DFT results

DD-PBE0 on HSE06 geometries predicts that a substitutional Au impurity at the Ga site (Au_Ga) in GaN (charge -1, spin 1/2, about C3v symmetry, nucleus: Ga with 4 N at 1.88 to 1.96 Å, 3.21 Å from the atom with the most spin, mean of 6 alike) (remark: the isotropic part lacks core polarization) has a ⁶⁹Ga isotropic hyperfine coupling of -4.45 MHz and an axial hyperfine coupling constant b of ⁶⁹Ga (with A∥ = a + 2b) of 0.36 MHz.
DD-PBE0 on HSE06 geometries gives a C–Mg defect pair (C_O–Mg_Ga) in monoclinic Ga₂O₃ (charge +2, spin 1/2, on the O site with 3 Ga at a mean 1.91 Å and the Ga site with 6 O at a mean 2.00 Å, about C1 symmetry, nucleus: Ga with 5 O at 1.88 to 2.05 Å, 2.49 Å from the atom with the most spin) (remark: the isotropic part lacks core polarization) a ⁶⁹Ga isotropic hyperfine coupling of -36.8 MHz and an axial hyperfine coupling constant b of ⁶⁹Ga (with A∥ = a + 2b) of 6.65 MHz.